Crystal; Symmetry; Theory; Bulk elastic modulus [GPa]
rhombohedral TlRhTe2; R-3m; r2SCAN+rVV10; 51
orthorhombic ThTeSe; Pnma; r2SCAN; 80
cubic perovskite BaNbO3; -; r2SCAN; 185
cubic Ni5Zn8; I-43m; r2SCAN; 148
Li3Ba3Lu2ScO9; C2221; r2SCAN+rVV10; 113
hexagonal CsTa3S6; P63/mcm; r2SCAN; 43
half-Heusler CuCdSb; -; PBEsol; 81
orthorhombic Ra2Ba2O(O2)3; Pmma; r2SCAN+rVV10; 64
hexagonal palladium dioxide; P63mc; r2SCAN; 63
Ca3Sc8In3S16; C2/m; r2SCAN+rVV10; 60
rhombohedral NiAl6TiO12; R3c; r2SCAN; 242
KTi4GeO2Te2; P4/mmm; r2SCAN; 70
Y4BiSb3; P63/mmc; r2SCAN; 62
trigonal Co2NiPt3; P-3m1; r2SCAN; 224
trigonal TaPd24Cu2Zn10Al11; P-3m1; r2SCAN; 169
NOF; P212121; r2SCAN+rVV10; 11
hexagonal ThFe3Hg2; P6/mmm; r2SCAN; 108
tetragonal MnGe2O6; P42/mnm; r2SCAN+U+rVV10; 258
Sr(VO)2(AsO4)2; P212121; r2SCAN+U; 87
hexagonal Ac3MnSi5; P-62m; r2SCAN; 79
Tl2HfO3; Pnma; r2SCAN; 37
monoclinic FeCo4Pt4; C2/m; r2SCAN; 217
orthorhombic Co3OsIr2; Amm2; r2SCAN; 281
monoclinic Sn3O4F4; P21/c; r2SCAN+rVV10; 71